Relaxed structures from a DFT study of Pt at the coincidence interface of Rh(111) with O-terminated α-quartz SiO2(0001)

They can include metastable forms and reference structures, such as a clean host or a free molecule. Learned potentials proposed many of the starting structures, and made any amorphous part.

A periodic cell (O48PtRh91Si20), relaxed in r2SCAN with the first 25 atoms held:
160
Lattice="9.4058 2.3273 0 -6.7184 6.982 0 1.2485 0.1723 25.9086" pbc="T T T"
Si 6.759 2.801 22.11
Si -1.368 5.138 22.058
Si 3.538 5.823 22.062
Si 2.086 1.313 22.208
O 3.373 4.377 22.746
O -1.417 3.805 22.944
O 6.399 4.162 22.872
O -1.533 6.417 23.088
O -4.511 6.906 23.083
O 6.554 1.607 23.213
O 1.36 2.375 23.244
O 3.611 6.901 23.314
Rh -2.983 6.443 24.559
Rh 3.714 4.147 24.734
Rh -0.254 1.803 24.829
Rh 5.121 1.808 24.815
Rh 1.062 4.144 24.845
Rh 6.403 4.155 24.824
Rh -0.327 6.392 24.82
Rh 5.032 6.444 24.834
Rh 1.053 8.769 24.837
Rh 3.719 8.832 24.817
Rh 2.431 1.874 24.937
Rh -1.655 4.065 24.865
Rh 2.333 6.461 24.858
Rh 2.516 0.873 1.045
Rh 3.833 3.204 1.037
Rh 6.527 3.214 1.039
Rh -0.21 5.521 1.031
Rh 5.148 5.529 1.047
Rh 1.161 7.868 1.048
Rh -0.184 0.856 1.105
Rh -1.554 3.205 1.104
Rh 1.166 3.211 1.111
Rh -2.914 5.527 1.054
Rh 2.487 5.523 1.114
Rh -1.537 7.84 1.119
Rh 3.852 7.861 1.06
Rh 7.874 2.405 3.244
Rh -4.225 4.749 3.239
Rh -0.186 2.412 3.265
Rh 2.503 2.41 3.255
Rh 5.194 2.408 3.278
Rh -1.544 4.731 3.277
Rh 1.153 4.747 3.271
Rh 3.845 4.734 3.259
Rh 6.535 4.733 3.263
Rh -5.56 7.064 3.259
Rh -2.865 7.063 3.288
Rh -0.191 7.058 3.257
Rh 2.499 7.06 3.293
Rh 1.166 1.641 5.46
Rh 3.851 1.641 5.468
Rh 6.537 1.642 5.461
Rh -2.875 3.96 5.46
Rh -0.182 3.97 5.454
Rh 2.509 3.969 5.461
Rh 5.19 3.967 5.461
Rh 7.883 3.964 5.457
Rh -4.214 6.292 5.467
Rh -1.522 6.29 5.464
Rh 1.173 6.3 5.468
Rh 3.849 6.295 5.473
Rh 2.51 8.622 5.467
Rh -0.161 5.528 7.638
Rh 5.203 5.529 7.638
Rh -0.172 0.872 7.653
Rh 2.503 0.865 7.656
Rh -1.504 3.19 7.663
Rh 1.164 3.205 7.655
Rh 3.846 3.198 7.671
Rh 6.552 3.196 7.661
Rh -2.857 5.511 7.656
Rh 2.512 5.52 7.708
Rh -1.514 7.845 7.663
Rh 1.18 7.855 7.658
Rh 3.851 7.853 7.692
Rh -0.185 2.409 9.837
Rh 2.534 2.417 9.833
Rh 5.215 2.429 9.798
Rh -2.866 7.059 9.804
Rh -0.159 7.064 9.81
Rh 5.209 7.068 9.825
Rh 7.896 2.395 9.893
Rh -1.492 4.703 9.853
Rh 1.205 4.739 9.908
Rh 3.838 4.745 9.868
Rh 6.54 4.722 9.856
Rh -5.543 7.04 9.866
Rh 2.522 7.059 9.942
Rh 3.885 1.615 11.913
Rh -1.527 6.261 11.896
Pt 1.208 1.645 12.008
Rh 6.517 1.685 11.987
Rh -2.818 3.974 11.954
Rh -0.149 4.003 12.046
Rh 5.198 3.976 11.962
Rh 7.889 3.983 12.037
Rh 3.909 6.352 12.035
Rh -4.166 6.317 12.096
Rh 1.123 6.405 12.072
Rh 2.537 8.641 12.064
Rh 2.509 4.041 12.237
O 5.456 6.011 13.633
O 5.091 1.422 13.722
O 3.959 3.72 13.742
O 1.14 4.096 13.802
O 7.935 4.036 13.996
O 2.7 8.745 14.013
O 0.397 6.618 14.136
O -3.697 6.238 14.271
Rh -1.648 6.532 14.337
Si 4.437 2.562 14.759
Si 8.911 3.06 14.839
Si -3.62 4.698 14.839
Si 1.162 5.365 14.841
O -2.006 4.707 15.327
O 2.628 5.86 15.287
O 0.76 1.6 15.415
O 3.343 1.796 15.658
O 5.591 3.14 15.709
O 4.998 6.529 16.142
O 8.121 2.511 16.151
O 0.415 4.895 16.205
Si 1.964 1.508 16.47
Si 3.513 6.082 16.617
Si -1.082 4.624 16.717
Si 6.654 2.556 16.782
O -4.802 7.052 17.224
O -0.533 8.048 17.188
O -1.27 3.161 17.323
O 3.507 4.705 17.453
O 1.872 2.627 17.63
O 3.013 7.273 17.581
O -1.503 5.752 17.798
O 6.627 3.491 18.093
Si 3.758 8.515 18.312
Si 2.599 3.806 18.449
Si -0.972 7.149 18.456
Si 7.311 4.864 18.576
O 9.294 2.369 19.026
O 6.173 5.904 18.988
O 1.428 4.659 19.146
O -2.166 7.852 19.282
O 0.292 6.951 19.442
O 4.764 8.014 19.467
O 3.573 3.264 19.602
O -1.09 2.3 19.82
Si 1.056 5.775 20.248
Si 5.684 6.893 20.159
Si 4.366 2.085 20.349
Si 9.106 3.307 20.327
O 5.811 2.6 20.819
O 1.174 1.298 20.881
O -2.48 5.278 20.895
O 2.363 6.29 21.034
O 4.898 6 21.229
O 0.077 5.172 21.36
O 8.276 2.653 21.545
O 3.571 1.623 21.674

A periodic cell (O48PtRh91Si20), relaxed in r2SCAN with the first 25 atoms held:
160
Lattice="9.4058 2.3273 0 -6.7184 6.982 0 1.2485 0.1723 25.9086" pbc="T T T"
Si 6.759 2.801 22.11
Si -1.368 5.138 22.058
Si 3.538 5.823 22.062
Si 2.086 1.313 22.208
O 3.373 4.377 22.746
O -1.417 3.805 22.944
O 6.399 4.162 22.872
O -1.533 6.417 23.088
O -4.511 6.906 23.083
O 6.554 1.607 23.213
O 1.36 2.375 23.244
O 3.611 6.901 23.314
Rh -2.983 6.443 24.559
Rh 3.714 4.147 24.734
Rh -0.254 1.803 24.829
Rh 5.121 1.808 24.815
Rh 1.062 4.144 24.845
Rh 6.403 4.155 24.824
Rh -0.327 6.392 24.82
Rh 5.032 6.444 24.834
Rh 1.053 8.769 24.837
Rh 3.719 8.832 24.817
Rh 2.431 1.874 24.937
Rh -1.655 4.065 24.865
Rh 2.333 6.461 24.858
Rh 2.508 0.869 1.045
Rh 3.825 3.199 1.036
Rh 6.52 3.209 1.04
Rh -0.218 5.516 1.031
Rh 5.141 5.526 1.048
Rh 1.154 7.863 1.047
Rh -0.192 0.852 1.105
Rh -1.563 3.199 1.105
Rh 1.156 3.205 1.114
Rh -2.922 5.522 1.055
Rh 2.478 5.517 1.114
Rh -1.546 7.834 1.118
Rh 3.844 7.855 1.063
Rh 7.859 2.395 3.243
Rh -4.239 4.741 3.244
Rh -0.203 2.402 3.268
Rh 2.486 2.402 3.261
Rh 5.178 2.398 3.275
Rh -1.559 4.72 3.28
Rh 1.136 4.737 3.272
Rh 3.828 4.725 3.256
Rh 6.516 4.721 3.268
Rh -0.207 7.049 3.255
Rh -5.575 7.055 3.259
Rh -2.881 7.054 3.29
Rh 2.482 7.052 3.292
Rh 1.145 1.627 5.469
Rh 3.825 1.625 5.473
Rh 6.513 1.629 5.459
Rh -2.9 3.947 5.461
Rh 7.861 3.95 5.459
Rh -0.204 3.954 5.459
Rh 2.483 3.951 5.465
Rh 5.167 3.951 5.457
Rh -4.238 6.28 5.469
Rh -1.546 6.276 5.468
Rh 1.149 6.284 5.465
Rh 3.825 6.279 5.469
Rh 2.485 8.608 5.467
Rh -0.19 5.509 7.64
Rh 5.169 5.509 7.64
Rh -0.206 0.852 7.654
Rh 2.468 0.854 7.673
Rh -1.536 3.168 7.659
Rh 1.132 3.185 7.677
Rh 3.817 3.182 7.664
Rh 6.52 3.173 7.666
Rh -2.886 5.492 7.662
Rh 2.478 5.494 7.697
Rh -1.546 7.83 7.662
Rh 1.149 7.832 7.655
Rh 3.818 7.828 7.683
Rh 5.156 2.407 9.801
Rh -1.527 4.668 9.837
Rh 6.493 4.7 9.84
Rh -2.909 7.051 9.791
Rh -0.187 7.054 9.794
Rh 5.168 7.051 9.823
Rh -0.206 2.38 9.869
Rh 2.458 2.388 9.917
Rh 7.847 2.384 9.887
Rh 1.164 4.726 9.914
Rh 3.79 4.724 9.857
Rh -5.579 7.036 9.853
Rh 2.488 7.047 9.944
Rh 3.831 1.599 11.932
Rh -2.878 3.934 11.942
Pt -1.551 6.229 11.927
Rh 1.142 1.542 12.048
Rh 6.483 1.686 11.998
Rh -0.164 3.949 12.043
Rh 5.149 3.965 11.953
Rh 7.816 3.989 12.025
Rh 3.858 6.335 12.046
Rh 2.481 8.615 12.042
Rh -4.206 6.281 12.066
Rh 1.111 6.399 12.079
Rh 2.471 3.986 12.243
O 5.037 1.443 13.744
O 9.815 2.533 13.736
O 3.931 3.753 13.741
O 5.441 6.03 13.651
O 1.129 4.11 13.821
O 7.895 4.334 13.99
O 0.405 6.653 14.161
O -3.687 6.246 14.305
Rh -1.653 6.564 14.385
Si 4.381 2.588 14.765
Si 8.918 3.397 14.802
Si 1.173 5.392 14.845
Si -3.596 4.705 14.855
O -1.981 4.726 15.348
O 2.649 5.896 15.269
O 3.241 1.865 15.643
O 0.617 1.881 15.664
O 5.544 3.141 15.72
O 8.097 2.468 15.864
O 0.446 4.948 16.231
O 5.02 6.534 16.161
Si 1.922 1.593 16.551
Si 3.527 6.091 16.611
Si 6.707 2.549 16.676
Si -1.054 4.683 16.736
O -4.856 7.08 17.182
O -0.437 8.049 17.154
O -1.222 3.234 17.367
O 3.51 4.714 17.444
O 3.006 7.281 17.566
O 1.948 2.61 17.794
O -1.502 5.818 17.799
O 6.769 3.483 17.986
Si 3.763 8.517 18.295
Si -0.956 7.218 18.442
Si 2.628 3.871 18.509
Si 7.35 4.864 18.564
O 9.302 2.349 19.036
O 6.167 5.846 18.995
O 1.435 4.743 19.136
O -2.168 7.974 19.202
O 4.807 8.005 19.41
O 0.259 7.007 19.487
O 3.603 3.395 19.693
O -1.079 2.286 19.825
Si 5.695 6.878 20.14
Si 4.365 2.139 20.348
Si 9.111 3.292 20.334
Si 1.045 5.826 20.265
O 5.826 2.607 20.812
O 1.178 1.286 20.881
O -2.467 5.266 20.877
O 2.357 6.321 21.053
O 4.89 6.019 21.221
O 0.08 5.18 21.365
O 8.28 2.645 21.553
O 3.57 1.619 21.651

A periodic cell (O48PtRh91Si20), relaxed in r2SCAN with the first 25 atoms held:
160
Lattice="9.4058 2.3273 0 -6.7184 6.982 0 1.2485 0.1723 25.9086" pbc="T T T"
Si 6.759 2.801 22.11
Si -1.368 5.138 22.058
Si 3.538 5.823 22.062
Si 2.086 1.313 22.208
O 3.373 4.377 22.746
O -1.417 3.805 22.944
O 6.399 4.162 22.872
O -1.533 6.417 23.088
O -4.511 6.906 23.083
O 6.554 1.607 23.213
O 1.36 2.375 23.244
O 3.611 6.901 23.314
Rh -2.983 6.443 24.559
Rh 3.714 4.147 24.734
Rh -0.254 1.803 24.829
Rh 5.121 1.808 24.815
Rh 1.062 4.144 24.845
Rh 6.403 4.155 24.824
Rh -0.327 6.392 24.82
Rh 5.032 6.444 24.834
Rh 1.053 8.769 24.837
Rh 3.719 8.832 24.817
Rh 2.431 1.874 24.937
Rh -1.655 4.065 24.865
Rh 2.333 6.461 24.858
Rh 2.509 0.87 1.047
Rh 3.825 3.201 1.036
Rh 6.521 3.211 1.04
Rh -0.218 5.518 1.031
Rh 5.142 5.527 1.049
Rh 1.155 7.865 1.048
Rh -0.191 0.853 1.106
Rh -1.562 3.2 1.106
Rh 1.156 3.206 1.114
Rh -2.921 5.523 1.055
Rh 2.478 5.519 1.114
Rh -1.546 7.837 1.119
Rh 3.845 7.857 1.062
Rh 7.86 2.399 3.244
Rh -4.238 4.744 3.243
Rh -0.201 2.405 3.269
Rh 2.488 2.405 3.262
Rh 5.18 2.401 3.276
Rh -1.557 4.724 3.28
Rh 1.137 4.741 3.271
Rh 3.829 4.728 3.256
Rh 6.518 4.725 3.269
Rh -5.573 7.058 3.261
Rh -2.88 7.057 3.291
Rh -0.206 7.052 3.255
Rh 2.483 7.055 3.292
Rh 1.146 1.633 5.468
Rh 3.827 1.629 5.476
Rh 6.516 1.633 5.463
Rh -2.896 3.952 5.462
Rh -0.202 3.959 5.46
Rh 2.485 3.955 5.464
Rh 5.171 3.956 5.458
Rh 7.863 3.955 5.461
Rh -4.236 6.285 5.471
Rh -1.544 6.28 5.467
Rh 1.15 6.289 5.466
Rh 3.828 6.283 5.469
Rh 2.489 8.614 5.466
Rh -0.187 5.516 7.641
Rh 5.174 5.515 7.642
Rh -0.203 0.86 7.658
Rh 2.473 0.859 7.675
Rh -1.533 3.178 7.662
Rh 1.134 3.188 7.675
Rh 3.819 3.186 7.661
Rh 6.524 3.181 7.669
Rh -2.881 5.5 7.66
Rh 2.481 5.493 7.688
Rh -1.544 7.837 7.661
Rh 1.148 7.842 7.651
Rh 3.828 7.837 7.677
Rh 5.157 2.418 9.802
Rh 6.499 4.71 9.849
Rh -2.891 7.05 9.807
Rh -0.214 7.059 9.812
Rh 5.192 7.058 9.823
Rh -0.204 2.393 9.875
Rh 2.461 2.388 9.919
Rh 7.841 2.408 9.894
Rh -1.523 4.688 9.857
Rh 1.159 4.713 9.913
Rh 3.802 4.713 9.857
Rh -5.564 7.057 9.859
Pt 2.486 7.052 9.945
Rh 3.84 1.593 11.93
Rh -1.554 6.251 11.905
Rh 6.482 1.686 11.997
Rh -2.856 3.964 11.951
Rh -0.177 3.984 12.046
Rh 5.15 3.966 11.958
Rh 7.82 4.005 12.034
Rh 1.149 1.548 12.054
Rh -4.184 6.29 12.068
Rh 3.879 6.34 12.075
Rh 1.093 6.41 12.103
Rh 2.484 8.62 12.071
Rh 2.466 3.995 12.237
O 5.416 6.019 13.638
O 5.033 1.419 13.729
O 9.816 2.556 13.739
O 3.924 3.731 13.74
O 1.123 4.089 13.818
O 7.884 4.342 14.003
O 0.389 6.623 14.136
O -3.697 6.23 14.277
Rh -1.663 6.532 14.347
Si 4.377 2.563 14.758
Si 8.911 3.408 14.81
Si -3.615 4.693 14.844
Si 1.162 5.372 14.839
O -2.002 4.712 15.341
O 2.63 5.891 15.27
O 3.237 1.839 15.636
O 0.612 1.884 15.677
O 5.54 3.114 15.712
O 8.097 2.464 15.865
O 0.426 4.942 16.222
O 5.001 6.531 16.151
Si 1.921 1.581 16.553
Si 3.512 6.084 16.61
Si 6.705 2.536 16.674
Si -1.073 4.677 16.73
O -4.865 7.066 17.176
O -0.429 8.036 17.155
O -1.237 3.228 17.361
O 3.503 4.705 17.437
O 2.998 7.271 17.572
O 1.959 2.594 17.798
O -1.517 5.813 17.794
O 6.759 3.476 17.982
Si 3.758 8.508 18.296
Si -0.96 7.208 18.44
Si 2.63 3.861 18.51
Si 7.342 4.856 18.562
O 9.3 2.342 19.038
O 6.16 5.838 18.996
O 1.434 4.73 19.137
O -2.168 7.971 19.199
O 4.807 8.001 19.409
O 0.254 6.992 19.484
O 3.609 3.394 19.692
O -1.082 2.28 19.818
Si 5.695 6.875 20.141
Si 4.368 2.136 20.347
Si 9.11 3.29 20.334
Si 1.045 5.816 20.265
O 5.829 2.603 20.811
O 1.177 1.287 20.88
O -2.463 5.263 20.872
O 2.359 6.316 21.047
O 4.892 6.02 21.225
O 0.083 5.175 21.369
O 3.569 1.617 21.649
O 8.28 2.646 21.555

A periodic cell (O48PtRh91Si20), relaxed in r2SCAN with the first 25 atoms held:
160
Lattice="9.4058 2.3273 0 -6.7184 6.982 0 1.2485 0.1723 25.9086" pbc="T T T"
Si 6.759 2.801 22.11
Si -1.368 5.138 22.058
Si 3.538 5.823 22.062
Si 2.086 1.313 22.208
O 3.373 4.377 22.746
O -1.417 3.805 22.944
O 6.399 4.162 22.872
O -1.533 6.417 23.088
O -4.511 6.906 23.083
O 6.554 1.607 23.213
O 1.36 2.375 23.244
O 3.611 6.901 23.314
Rh -2.983 6.443 24.559
Rh 3.714 4.147 24.734
Rh -0.254 1.803 24.829
Rh 5.121 1.808 24.815
Rh 1.062 4.144 24.845
Rh 6.403 4.155 24.824
Rh -0.327 6.392 24.82
Rh 5.032 6.444 24.834
Rh 1.053 8.769 24.837
Rh 3.719 8.832 24.817
Rh 2.431 1.874 24.937
Rh -1.655 4.065 24.865
Rh 2.333 6.461 24.858
Rh 2.508 0.87 1.046
Rh 3.825 3.201 1.036
Rh 6.52 3.21 1.04
Rh -0.218 5.517 1.031
Rh 5.141 5.526 1.048
Rh 1.154 7.865 1.048
Rh -0.192 0.853 1.106
Rh -1.562 3.201 1.106
Rh 1.156 3.206 1.114
Rh -2.922 5.523 1.054
Rh 2.478 5.519 1.114
Rh -1.547 7.836 1.119
Rh 3.843 7.856 1.063
Rh 7.858 2.398 3.244
Rh -4.239 4.744 3.245
Rh -0.203 2.405 3.269
Rh 2.487 2.404 3.26
Rh 5.178 2.4 3.275
Rh -1.559 4.722 3.28
Rh 1.136 4.74 3.272
Rh 3.828 4.727 3.256
Rh 6.516 4.724 3.27
Rh -5.575 7.057 3.26
Rh -2.881 7.055 3.289
Rh -0.207 7.051 3.255
Rh 2.481 7.054 3.292
Rh 1.143 1.63 5.465
Rh 3.826 1.627 5.473
Rh 6.514 1.632 5.461
Rh -2.898 3.95 5.463
Rh -0.203 3.957 5.462
Rh 2.483 3.955 5.463
Rh 5.166 3.954 5.458
Rh 7.861 3.952 5.46
Rh -4.238 6.284 5.471
Rh -1.545 6.279 5.467
Rh 1.148 6.289 5.467
Rh 3.825 6.283 5.47
Rh 2.486 8.612 5.467
Rh -0.191 5.516 7.64
Rh 5.172 5.513 7.639
Rh 2.47 0.844 7.661
Rh -0.205 0.857 7.658
Rh -1.536 3.176 7.662
Rh 1.127 3.19 7.669
Rh 3.825 3.188 7.656
Rh 6.523 3.179 7.668
Rh -2.887 5.495 7.659
Rh 2.477 5.499 7.697
Rh -1.545 7.834 7.665
Rh 1.149 7.839 7.656
Rh 3.817 7.829 7.684
Rh 5.172 2.414 9.805
Rh 6.496 4.711 9.848
Rh -2.891 7.03 9.807
Rh -0.196 7.055 9.812
Rh 5.169 7.051 9.823
Rh -0.229 2.389 9.876
Pt 2.454 2.397 9.92
Rh 7.845 2.39 9.891
Rh -1.528 4.692 9.855
Rh 3.797 4.744 9.859
Rh 1.154 4.751 9.914
Rh -5.583 7.026 9.857
Rh 2.486 7.057 9.948
Rh -2.865 3.962 11.948
Rh -1.555 6.248 11.907
Rh 3.845 1.586 11.95
Rh 6.484 1.683 11.997
Rh -0.178 3.981 12.046
Rh 5.144 3.966 11.959
Rh 7.813 4.004 12.034
Rh 3.863 6.339 12.046
Rh 2.472 8.615 12.046
Rh 1.142 1.532 12.084
Rh -4.187 6.28 12.068
Rh 1.094 6.401 12.076
Rh 2.46 4.005 12.262
O 5.437 6.011 13.645
O 5.02 1.421 13.726
O 9.823 2.568 13.724
O 3.924 3.742 13.751
O 1.115 4.104 13.828
O 7.885 4.342 14.003
O 0.389 6.642 14.137
O -3.697 6.226 14.281
Rh -1.664 6.537 14.348
Si 4.375 2.569 14.762
Si 8.918 3.412 14.806
Si -3.605 4.689 14.847
Si 1.16 5.394 14.842
O -1.993 4.718 15.346
O 2.633 5.907 15.265
O 3.241 1.844 15.646
O 0.616 1.888 15.675
O 5.551 3.108 15.706
O 8.108 2.46 15.857
O 0.432 4.962 16.229
O 5.008 6.529 16.154
Si 1.921 1.585 16.557
Si 3.515 6.087 16.607
Si 6.717 2.535 16.67
Si -1.066 4.688 16.735
O -4.865 7.069 17.178
O -0.417 8.038 17.158
O -1.224 3.238 17.367
O 3.499 4.703 17.428
O 3.002 7.27 17.574
O 1.954 2.596 17.803
O -1.516 5.821 17.799
O 6.771 3.483 17.971
Si 3.76 8.509 18.297
Si -0.957 7.216 18.443
Si 2.628 3.866 18.509
Si 7.349 4.861 18.56
O 9.3 2.341 19.039
O 6.163 5.838 18.996
O 1.434 4.74 19.134
O -2.167 7.982 19.195
O 4.81 8.002 19.409
O 0.251 6.999 19.493
O 3.608 3.402 19.692
O -1.081 2.28 19.82
Si 5.697 6.875 20.14
Si 4.366 2.143 20.346
Si 9.11 3.289 20.334
Si 1.044 5.819 20.267
O 5.828 2.607 20.811
O 1.177 1.286 20.88
O -2.463 5.263 20.872
O 2.358 6.318 21.05
O 4.892 6.02 21.224
O 0.083 5.174 21.369
O 3.568 1.62 21.647
O 8.28 2.644 21.555

A periodic cell (O48PtRh91Si20), relaxed in r2SCAN with the first 25 atoms held:
160
Lattice="9.4058 2.3273 0 -6.7184 6.982 0 1.2485 0.1723 25.9086" pbc="T T T"
Si 6.759 2.801 22.11
Si -1.368 5.138 22.058
Si 3.538 5.823 22.062
Si 2.086 1.313 22.208
O 3.373 4.377 22.746
O -1.417 3.805 22.944
O 6.399 4.162 22.872
O -1.533 6.417 23.088
O -4.511 6.906 23.083
O 6.554 1.607 23.213
O 1.36 2.375 23.244
O 3.611 6.901 23.314
Rh -2.983 6.443 24.559
Rh 3.714 4.147 24.734
Rh -0.254 1.803 24.829
Rh 5.121 1.808 24.815
Rh 1.062 4.144 24.845
Rh 6.403 4.155 24.824
Rh -0.327 6.392 24.82
Rh 5.032 6.444 24.834
Rh 1.053 8.769 24.837
Rh 3.719 8.832 24.817
Rh 2.431 1.874 24.937
Rh -1.655 4.065 24.865
Rh 2.333 6.461 24.858
Rh 2.508 0.87 1.047
Rh 3.825 3.201 1.037
Rh 6.52 3.21 1.04
Rh -0.218 5.517 1.031
Rh 5.141 5.527 1.049
Rh 1.154 7.864 1.047
Rh -0.192 0.852 1.106
Rh -1.562 3.2 1.106
Rh 1.156 3.205 1.114
Rh -2.921 5.523 1.055
Rh 2.478 5.518 1.114
Rh -1.546 7.836 1.119
Rh 3.844 7.857 1.062
Rh 7.859 2.397 3.245
Rh -4.239 4.743 3.243
Rh -0.202 2.404 3.268
Rh 2.487 2.404 3.261
Rh 5.178 2.4 3.275
Rh -1.558 4.723 3.279
Rh 1.137 4.74 3.271
Rh 3.828 4.727 3.256
Rh 6.516 4.723 3.268
Rh -5.575 7.057 3.261
Rh -2.881 7.056 3.291
Rh -0.207 7.051 3.255
Rh 2.482 7.054 3.292
Rh 1.145 1.631 5.468
Rh 3.825 1.628 5.475
Rh 6.513 1.633 5.462
Rh -2.9 3.951 5.459
Rh -0.202 3.958 5.458
Rh 2.483 3.954 5.465
Rh 5.166 3.955 5.457
Rh 7.861 3.953 5.46
Rh -4.237 6.283 5.472
Rh -1.545 6.281 5.466
Rh 1.149 6.289 5.467
Rh 3.825 6.282 5.47
Rh 2.487 8.612 5.468
Rh -1.535 3.164 7.647
Rh -0.183 5.519 7.633
Rh 5.171 5.512 7.641
Rh -0.205 0.855 7.656
Rh 2.469 0.858 7.675
Rh 1.134 3.188 7.678
Rh 3.817 3.185 7.664
Rh 6.52 3.176 7.668
Rh -2.893 5.502 7.653
Rh 2.48 5.498 7.699
Rh -1.546 7.835 7.665
Rh 1.151 7.837 7.657
Rh 3.818 7.832 7.684
Rh 5.157 2.413 9.803
Pt -1.521 4.685 9.847
Rh 6.487 4.691 9.848
Rh -2.907 7.059 9.81
Rh -0.186 7.068 9.813
Rh 5.155 7.055 9.827
Rh -0.195 2.366 9.875
Rh 2.462 2.386 9.92
Rh 7.847 2.386 9.892
Rh 1.185 4.729 9.92
Rh 3.792 4.726 9.861
Rh -5.578 7.041 9.858
Rh 2.491 7.051 9.948
Rh 3.838 1.593 11.933
Rh -1.555 6.254 11.922
Rh 6.48 1.683 11.999
Rh -2.863 3.963 11.967
Rh 5.148 3.965 11.96
Rh 7.819 3.999 12.031
Rh 3.863 6.338 12.046
Rh 2.475 8.617 12.046
Rh 1.146 1.54 12.055
Rh -0.174 3.984 12.067
Rh -4.187 6.285 12.071
Rh 1.095 6.402 12.076
Rh 2.47 3.997 12.238
O 5.441 6.011 13.648
O 5.035 1.427 13.732
O 9.817 2.537 13.736
O 3.922 3.736 13.743
O 1.114 4.098 13.814
O 7.892 4.332 13.998
O 0.395 6.637 14.14
O -3.692 6.23 14.281
Rh -1.658 6.544 14.356
Si 4.378 2.57 14.761
Si 8.918 3.396 14.805
Si -3.603 4.694 14.848
Si 1.163 5.383 14.837
O -1.992 4.721 15.347
O 2.637 5.889 15.262
O 3.242 1.843 15.64
O 0.617 1.879 15.668
O 5.545 3.12 15.712
O 8.101 2.46 15.864
O 0.435 4.947 16.223
O 5.007 6.531 16.152
Si 1.922 1.582 16.552
Si 3.516 6.085 16.605
Si 6.709 2.538 16.674
Si -1.063 4.681 16.735
O -4.862 7.069 17.178
O -0.43 8.04 17.156
O -1.226 3.231 17.364
O 3.503 4.707 17.435
O 3 7.273 17.565
O 1.954 2.599 17.795
O -1.508 5.815 17.8
O 6.766 3.48 17.98
Si 3.759 8.508 18.294
Si -0.957 7.213 18.443
Si 2.628 3.864 18.508
Si 7.348 4.859 18.562
O 9.3 2.34 19.038
O 6.165 5.84 18.996
O 1.434 4.736 19.135
O -2.167 7.973 19.201
O 4.806 7.998 19.407
O 0.256 6.999 19.488
O 3.607 3.395 19.69
O -1.078 2.28 19.819
Si 5.696 6.874 20.14
Si 4.367 2.138 20.347
Si 9.111 3.287 20.334
Si 1.045 5.819 20.265
O 5.827 2.606 20.811
O 1.178 1.284 20.88
O -2.466 5.264 20.874
O 2.358 6.317 21.05
O 4.891 6.019 21.223
O 0.082 5.176 21.367
O 3.569 1.619 21.65
O 8.28 2.644 21.554
